{"compound": "Gd3MgCd12", "space_group": "P-6m2", "method": "r²SCAN", "calculated band gap [eV]": 0.00}
{"compound": "Mg8Pt4Pd2LiZn", "space_group": "#10", "method": "HSE06", "electronic density of states near the Fermi level (within about 0.4 eV) [states/eV per atom]": 0.287}